Formula & Case & Theory & Remark & Result \\
\hline
a-InGaZnO$_4$ (low density, 5.24 g/cc) & In atom (neighbours O at 2.03, 2.12, 2.17 and 2.32 Å; nearest metal Zn at 2.96 Å; 1.89 Å from the defect) with the most spin in its sphere at an O vacancy (charge +1; the missing O was bonded to 1 In and 3 Zn; nearest metals In at 1.9 Å, Zn at 2.3 Å, Zn at 2.3 Å, Zn at 2.5 Å and Ga at 3.8 Å) & HSE06 on r²SCAN geometries & a learned potential made the glass; this form is never the stable one in HSE06 & s-orbital spin population in the atom's PAW sphere 0.121 electrons; p-projected spin density integrated over the atomic PAW sphere 0.068 electrons; local d spin magnetization in the PAW sphere 0.006 electrons \\
rearranged hydroxyl-terminated (OH) hexagonal La$_2$O$_3$(0001) slab in which F atoms replace 10.0 OH groups per nm² & cell area 1.20 nm² & HSE06//r²SCAN+rVV10 & a rebuilt layer, which a real surface needn't reach & highest occupied state of the slab's upper half relative to the vacuum level -6.72 eV; E$_{CBM}$ − E$_{vac}$ for the slab's top half -1.35 eV \\
α-quartz O$_2$Si & $\mathrm{B_{i}}$, charge +2, spin 1/2, about C1 symmetry, nucleus: O with 2 Si at 1.61 to 1.62 Å, 3.14 Å from the atom with the most spin & DD-PBE0 on HSE06 geometries & this charge is never the stable one & isotropic hyperfine parameter a for ¹⁷O -15.4 MHz; A$_{dip}$(¹⁷O) (A∥ = A$_{iso}$ + 2A_dip) -2.10 MHz; e²qQ/h for ¹⁷O -5.44 MHz; spin density integrated over the atom's Voronoi cell 0.022 electrons \\
single Ru adatom on a pseudomorphic Ru monolayer on Ir(111) & - & RPBE & not checked against measurements; the added element's arrangement is assumed & hopping barrier along the easiest diffusion direction 0.519 eV \\